FeCoAl2 [Fm-3m], at 15 GPa by BEEF-vdW → density of states within about 0.2 eV of the Fermi level 0.817 states/eV per atom, mean Fermi velocity 3.174 10⁵ m/s
TaTi2S5Se [#156], at 3 GPa by HSE06+D3(BJ) → calculated band gap 0.00 eV
PbSrSSe [#160], in the unit cell of BaPbSSe by DFT (r2SCAN) → calculated band gap 1.99 eV
Rh4As4Se3S [R3] by hybrid DFT (HSE06) → calculated band gap 1.60 eV
Zn3SeTe2 [#186] by AM05 → hole mass (harmonic mean over directions) 0.236 m_e
ordered Zr0.25Hf0.75C [#47], in the unit cell of ZrNb3C4 by hybrid DFT (HSE06) → density of states within about 0.2 eV of the Fermi level 0.085 states/eV per atom
Ni2AgZn [Fm-3m], at 16 GPa by hybrid DFT (HSE06) → calculated band gap 0.00 eV
MgTeSe4 [P2/c] by DFT-PBEsol → formation energy -0.25 eV/atom
AgTaTe3 [Cmcm] by BLYP → density of states within about 0.2 eV of the Fermi level 0.163 states/eV per atom
ZnPbCdMgSe4 [#82], [110] axis strained uniaxially by +2% by DFT-PBEsol → calculated smallest direct gap 2.033 eV
AlGa2PSb2 [#44] by AM05 (remark: doubtful: it includes the strain energy of another functional's geometry) → formation energy -0.20 eV/atom
CoPdNi2 [R3m] by PET-OMat-S (machine-learned potential) (remark: without LO-TO splitting) → highest zone-center phonon 295 cm-1
FeCd2Ag [P4/mmm], +3% biaxial strain in the (001) plane by hybrid DFT (HSE06) (remark: doubtful) → lowest optical phonon at the zone centre (negative if imaginary) 76.19 cm⁻¹
MgAu2Sn [P4/mmm] by rev-vdW-DF2 (remark: doubtful: it includes the strain energy of another functional's geometry) → formation energy -0.23 eV/atom
SrTa2O6 [C2/m] by DFT (r2SCAN) → static dielectric constant 12.2 [experiment: SrTa2O6 (phase not stated): static permittivity 110]
ZnCd3STe3 [Cm] by hybrid DFT (HSE06) → bulk modulus 46 GPa
IrTaSi [#216] by vdW-DF-C09 (remark: doubtful: it includes the strain energy of another functional's geometry) → formation energy -0.68 eV/atom
ZrGeO4 [Cmmm] by mBJ → hole mass (harmonic mean over directions) 2.125 m_e
Ni4Cr [#87] by HSE12s → calculated band gap 0.00 eV
Ga2Te3 [I41md], -0.75% biaxial strain in the (001) plane by DFT-PBEsol (remark: doubtful) → static dielectric constant 11.0
ordered Sn0.5Si0.5O2 [#82], at 7.5 GPa by hybrid DFT (HSE06) → calculated smallest direct gap 5.370 eV
Ba2CdSbO6 [Fm-3m] by DFT-PBEsol → density of states within about 0.2 eV of the Fermi level 0.915 states/eV per atom, shear modulus (Hill average) 48.88 GPa, Young's modulus (Hill average) 125.7 GPa, elastic constant C11 166.2 GPa, elastic constant C12 63.73 GPa, elastic constant C44 47.39 GPa
Sn3Rh4Nb4Sb [#215], biaxially strained by -1% in the (111) plane by DFT-PBEsol (remark: without LO-TO splitting) → highest zone-center phonon 233 cm-1
NbAlPb2O6 [#25] by hybrid DFT (HSE06) → formation energy -2.21 eV/atom
BiInO4 [#13], biaxially strained by -1.5% in the (001) plane by DFT-PBEsol → lowest optical phonon at the zone centre (negative if imaginary) 98.50 cm⁻¹
Pt2RuSc3 [#123] by DFT (r2SCAN) → volume 17.1 Å³/atom
Ag2BaS2 [#164] by revTPSS → calculated smallest direct gap 0.989 eV
sinoite (Si2N2O), biaxially strained by +4.5% in the (001) plane by DFT (r2SCAN) (remark: without LO-TO splitting) → highest zone-center phonon 979 cm-1
SnSb4Se7 [P-3m1] by r2SCAN+rVV10 → formation energy -0.30 eV/atom
ScZrCu6 [P4/mmm] by PET-OMat-S (machine-learned potential) → elastic constant C44 56.74 GPa, Poisson's ratio (Hill average) 0.379, longitudinal speed of sound in a polycrystal 5.052 km/s, transverse speed of sound in a polycrystal 2.230 km/s, elastic Debye temperature 304.2 K
rock-salt InAs, biaxially strained by +1% in the (001) plane by DFT (r2SCAN) → lowest optical phonon at the zone centre (negative if imaginary) 98.77 cm⁻¹
Pd3ScAl2 [#123] by PET-OMAD-S (machine-learned potential) → volume 15.1 Å³/atom